With GAM, we obtain for the (100) face of InAlAsSb in Pmmn, no. 59 (t_film = 12.5 Å) (remark: doubtful) a density of states within about 0.2 eV of the Fermi level of 0.364 states/eV per atom.

Calculations on the (101) face of LaRu2Sb2 in I4/mmm, no. 139 (t_film = 8.2 Å) with r²SCAN yield a density of states within about 0.2 eV of the Fermi level of 0.858 states/eV per atom.

Calculations on the (11-20) surface of PdSn in P63/mmc (8.1 Å film) with EV93 (remark: doubtful) yield a density of states within about 0.2 eV of the Fermi level of 0.545 states/eV per atom.

With HSE06, we obtain for the (110) face of Cr4Al in I4/m, no. 87 (t_film = 13.6 Å) a density of states within about 0.2 eV of the Fermi level of 0.357 states/eV per atom.